Simulation summary

* SiH2(NMe2)2 adsorbed on Si(100)-(2×1), with one Cl on each dimer atom, coverage 0.85 per nm², intact: r²SCAN+rVV10 deformation energy of the surface 0.00 eV, deformation energy of the adsorbate 0.03 eV, interaction energy of the deformed adsorbate and surface -0.44 eV, nonlocal dispersion term of the adsorption energy -0.32 eV
* atomic Cl adsorbed on bare monoclinic HfO₂(001), coverage 0.95 per nm²: r²SCAN+rVV10 (remark: the surface is metastable, as it has a lower form; a bond of the surface opens) deformation energy of the surface 1.58 eV, interaction energy of the deformed adsorbate and surface -3.96 eV, nonlocal dispersion term of the adsorption energy -0.20 eV, zero-point energy change on adsorption 0.03 eV, highest harmonic wavenumber of the adsorbate 269 cm-1
* HBr on fluorinated α-Al₂O₃(0001) with 15.3 bridging F/nm², coverage 0.73 per nm², intact: r²SCAN+rVV10 deformation energy of the surface 0.00 eV, deformation energy of the adsorbate 0.00 eV, interaction energy of the deformed adsorbate and surface -0.16 eV, nonlocal dispersion term of the adsorption energy -0.10 eV, zero-point energy change on adsorption 0.02 eV, highest harmonic wavenumber of the adsorbate 2634 cm-1
* Mg(EtCp)2 adsorbed on α-cristobalite SiO2(101) with 4.9 single silanols per nm², coverage 0.61 per nm², intact: r²SCAN+rVV10 deformation energy of the surface 0.18 eV, deformation energy of the adsorbate 0.36 eV, interaction energy of the deformed adsorbate and surface -1.46 eV, nonlocal dispersion term of the adsorption energy -0.57 eV